First-principles data

ordered Al0.5In1.5O3 in Imm2 by r2SCAN → calculated band gap 1.62 eV